DFT results

When In2AlPSb2 (No. 156) is calculated with MACE-MPA-0 (machine-learned potential), the Voigt–Reuss–Hill shear modulus is 19.85 GPa, the E_VRH is 52.40 GPa, the C11 is 80.46 GPa, the C12 is 35.38 GPa, the C13 is 30.23 GPa and the C33 is 84.25 GPa. We ran MACE-MPA-0 (machine-learned potential) on In2AlAs3 (No. 119) and found that its Voigt–Reuss–Hill shear modulus is 23.97 GPa, its E_VRH is 63.29 GPa, its C11 is 101.0 GPa, its C12 is 26.56 GPa, its C13 is 50.31 GPa and its C33 is 72.01 GPa.